Computed values

r²SCANh run on Cu24As7PoS31Br (space group Cm) finished: net moment = 0.00 μB/atom
r²SCAN+U run on Ir2Ni37O40 (space group P-1, #2) finished: net moment = 0.03 μB/atom
r²SCAN+rVV10 run on Ga2Sr2Se5 (space group Pbca, #61) finished: net moment = 0.00 μB/atom
r²SCAN+rVV10 run on NbOF3 (space group Cmcm) finished: net moment = 0.00 μB/atom
DFT (PBEsol) run on La3NTe (space group Cmcm, #63) finished: net moment = 0.00 μB/atom
r2SCAN meta-GGA run on Ni9Pt (space group P4/m) finished: net moment = 0.72 μB/atom
r2SCAN meta-GGA run on Au6Cu32La18Ba2Rb (space group R-3m, #166) finished: net moment = 0.00 μB/atom
r²SCAN+rVV10 run on Hf10CsTe4 (space group P4/mmm, #123) finished: net moment = 0.00 μB/atom
r2SCAN meta-GGA run on rubidium auride oxide (space group Pnma, #62) finished: net moment = 0.00 μB/atom
r2SCAN meta-GGA run on Cu3RhH (space group P4/mmm, #123) finished: net moment = 0.00 μB/atom
r²SCAN+U run on Mo7Al8FeO24 (space group Pm, #6) (remark: the magnetic order is undecided) finished: net moment = 0.20 μB/atom
r2SCAN meta-GGA run on AlMg8Sc3 (space group P-3m1, #164) (remark: the magnetic order is undecided) finished: net moment = 0.13 μB/atom